First-principles data

Crystal	System	Functional	Remark	Result
gas-phase dissociation Hguan⁺ → (CH3)2NC(NH)NCH(CH3)2⁺ (rearranged) + iPr	parent molecule: N,N'-diisopropyl-N'',N''-dimethylguanidine	ωB97M-V//ωB97X-D3(BJ)	not checked against measurements	energy change on dissociation at 0 K 1.62 eV
amorphous Ga-Zn oxide (Ga:Zn = 5:1)	Ga atom (neighbours O at 1.86, 1.87 and 1.88 Å; H at 1.55 Å; nearest metal Ga at 2.81 Å; 1.55 Å from the defect) at an O vacancy holding one H (charge +1; as H on metal; the missing O was bonded to 3 Ga; nearest metals Ga at 2.0 Å, Ga at 2.4 Å, Ga at 2.5 Å, Ga at 3.1 Å and Zn at 3.5 Å)	LAK on r²SCAN geometries	such values missed their lab check; a learned potential made the glass; the sign means little, as η is near 1	gallium-71 quadrupolar coupling C_Q -27.5 MHz; quadrupolar asymmetry parameter η_Q 0.94
single-silanol-terminated (101) surface of α-cristobalite SiO2 with a hydroxyl density of 4.9 nm⁻²	etch step (*CH2)SiF2(CH3) + H2O(g) → *CH3 + SiF2(CH3)(OH)(g) (H2O breaking the last Si-C back bond), computational cell spanning 1.63 nm² in the surface plane	transition-state theory on rev-vdW-DF2//r²SCAN+rVV10	r2SCAN+rVV10 missed its lab check on barriers	log₁₀[r(1 Torr, 25 °C)/s⁻¹] for reaction from the gas phase (r per free site) -23.8; log₁₀[r(1 Torr, 250 °C)/s⁻¹] for reaction from the gas phase (r per free site) -13.0; log₁₀[r(1 Torr, 600 °C)/s⁻¹] for reaction from the gas phase (r per free site) -7.2; log base 10 of the per-second reaction rate constant of the adsorbed species at 25 °C -22.4; log base 10 of the per-second reaction rate constant of the adsorbed species at 250 °C -7.6; log base 10 of the per-second reaction rate constant of the adsorbed species at 600 °C 0.3
amorphous AlF3	reaction Al* + F* + Ga(NMe2)3(g) → Al(NMe2)* + GaF(NMe2)2(g) at a top Al atom (originally bonded to 5 F), 1.39 nm² cell	RPBE//r²SCAN+rVV10	not checked against measurements; one site of one small amorphous model	reaction energy for uptake of the ligand 0.65 eV